HSE06+D3 predicts that zircon-type LuVO4 [I41/amd] (remark: the highest of several in any direction) has a LO(Γ) frequency of 1011 cm^-1.
HSE06, corrected for spin-orbit coupling predicts that skutterudite CoSb3 has a computed E_g of 0.6 eV. When it is measured, the band gap is 0.04 eV (from Shubnikov-de Haas data, p-type).